crystal, symmetry, case, functional, remark, result
La2CoNiCu2Si4, "P4mm, No. 99", -, r2SCAN, doubtful, density of states within about 0.2 eV of the Fermi energy 0.496 states/eV per atom
Si2Se3, "P-31m, No. 162", fixed Si2Te3 cell, rev-vdW-DF2, -, density of states within about 0.2 eV of the Fermi energy 0.597 states/eV per atom
Nb3Co, P4/mmm, on the lattice of Nb3Ru, AM05+SOC, -, density of states within about 0.2 eV of the Fermi energy 0.892 states/eV per atom; largest local magnetic moment (spin contribution) 1.062 Bohr magnetons; maximum absolute m_orb over all atomic sites 0.064 Bohr magnetons
VCo2Si3, "R3m, No. 160", +1% uniaxial deformation along [0001], vdW-DF2, -, density of states within about 0.2 eV of the Fermi energy 0.442 states/eV per atom